Simulation summary

r2SCAN+rVV10 predicts that an orthorhombic Ga (111)/rhombohedral LaCuO₂ (112̄0) stack (remark: this method failed a lab check: work of separation) has a work of interfacial separation of 0.943 J/m^2.

r²SCAN predicts that Lu₄Mg₃O₉ in R32 has a magnetic moment of 0.00 μB per atom.